formula	space group	functional	result
NbP₄S₁₀Cl₅	P-1	r2SCAN+rVV10	m*_DOS (electrons) 14 m_e; CB effective density of states at 300 K 1.3e+21 cm⁻³; energy separation between the two lowest conduction bands 0.14 eV; hole effective mass 4.7 m_e; density of states effective mass of holes 7.4 m_e; effective density of states in the valence band at 300 K 5e+20 cm⁻³
ZnNiCoF₆	P-31c	r2SCAN+U	m*_DOS (electrons) 2.9 m_e; CB effective density of states at 300 K 1.3e+20 cm⁻³; spacing of the two lowest conduction bands in the spin channel of the CBM 0.00 eV; energy distance to the bottom of the conduction band of opposite spin 0.01 eV; hole effective mass 18 m_e; density of states effective mass of holes 14 m_e